With HSE06@PBE, we obtain for AlCsSe2 (Fd-3m) a theoretical band gap of 1.48 eV.
With PBE0@PBE, we obtain for AgLiCl2 (R-3m) (-3% [0001] uniaxial strain, lateral dimensions fixed) a theoretical band gap of 4.90 eV.
With PBE+D3(BJ), we obtain for In3Ag2Au (Amm2) a theoretical band gap of 0.00 eV.
With DFT (PBEsol), we obtain for Ti2ZrNbSi4 (Pmmm) (uniaxial strain ∥ [001]: +2.4%) a theoretical band gap of 0.00 eV.